At the r²SCAN+rVV10 level, the etch step *OH + *OH → *O + H2O(g) (H2O forming from OH and a neighbouring OH; once the site has reacted with 2 HBr) on adsorbate-free wurtzite-type ZnO(10-10) (periodic slab with a lateral area of 1.34 nm²) (remark: charges from the smooth valence density) shows a Bader charge on the reacting H in the TS of 0.64 e. According to r²SCAN+rVV10, the reaction O-H* + AlMe2Cl → O-AlMeCl* + CH4 (first ligand exchange) on amorphous HfO2 with 6.7 × 10¹⁴ OH groups/cm² (periodic cell with a 1.19 nm² cross section) (remark: one patch of a glass that a learned potential made; other bonds change too; charges from the smooth valence density) has a net Bader charge of the reacting H at the TS of 0.42 e, a net Bader charge of the reacting Al at the TS of 2.37 e and a net Bader charge of the reacting C at the TS of -0.61 e. According to r²SCAN+rVV10, the reaction N-H* + Sn(iPr)(NMe2)3 → N-Sn(iPr)(NMe2)2* + HNMe2 (first ligand exchange) on β-Si3N4(0001) functionalized with 6.0 NH2 and 6.0 NH per square nanometer (periodic cell with a 1.50 nm² cross section) (remark: charges from the smooth valence density) has a net Bader charge of the reacting H at the TS of 0.48 e and a net Bader charge of the reacting Sn at the TS of 1.94 e. At the r²SCAN+rVV10 level, the reaction O-H* + ZrCp(NMe2)3 → O-Zr(C5H5)(NMe2)2* + HNMe2 (first ligand exchange) on hydroxylated bixbyite In2O3(111), with 3.4 bridging OH per nm² (1.78 nm² cell) shows a Bader charge on the reacting H atom in the transition state of 0.57 e, a Bader charge on the reacting Zr atom in the transition state of 2.37 e and a Bader charge on the reacting N atom in the transition state of -1.18 e. At the r²SCAN+rVV10 level, the reaction O-H* + Sn(OMe)4 → O-Sn(OMe)3* + MeOH (first ligand exchange) on hydroxyl-terminated β-Ga2O3(010), 5.8 terminal OH and 5.8 bridging OH per nm² (1.37 nm² slab cell) shows a Bader charge on the reacting H atom in the transition state of 0.63 e and a Bader charge on the reacting Sn atom in the transition state of 2.59 e.